DFT results

TiTaMo3S10 (Cm) / r2SCAN / density: 4.81 g/cm³ / energy above competing phases: 70 meV/atom / cohesive energy: 5.00 eV/atom / states at Fermi level: 0.24 per eV per atom
monoclinic AgPb$_2$Br$_5$ (C2/c) / r2SCAN+rVV10 / density: 6.62 g/cm³ / energy above competing phases: 0 meV/atom / cohesive energy: 3.00 eV/atom
cubic gallium (Fm$\bar{3}$m) / r2SCAN / density: 6.49 g/cm³ / cohesive energy: 2.70 eV/atom / states at Fermi level: 0.40 per eV per atom [expt.: Ga (Cmce): cohesive energy = 2.81 eV per atom (0 K); Ga (face-centred orthorhombic, Cmce): density = 5.91 g/cm³ (293 K)]
trigonal Cs$_4$PbSbF$_3$ (P3m1) / rev-vdW-DF2 / density: 5.25 g/cm³ / energy above competing phases: 27 meV/atom
RbZnAlP2 (Cccm) / r2SCAN / density: 3.45 g/cm³ / energy above competing phases: -32 meV/atom / cohesive energy: 3.18 eV/atom
beta-Sn-type indium antimonide / r2SCAN / density: 7.11 g/cm³ / energy above competing phases: 215 meV/atom / states at Fermi level: 0.39 per eV per atom [expt.: InSb (F-43m): density = 5.78 g/cm³ (300 K)]
cubic Ac$_3$Sn (Pm$\bar{3}$m) / r2SCAN / density: 8.81 g/cm³ / energy above competing phases: 116 meV/atom / cohesive energy: 3.86 eV/atom / states at Fermi level: 1.21 per eV per atom
cubic Na$_2$TlBi (Fm$\bar{3}$m) / r2SCAN / density: 6.82 g/cm³ / energy above competing phases: -25 meV/atom / cohesive energy: 2.01 eV/atom